crystal  symmetry  functional  bulk resistivity at room temperature [uOhm cm]
WNb₃CN₂  Imm2  GGA-PBEsol  29.9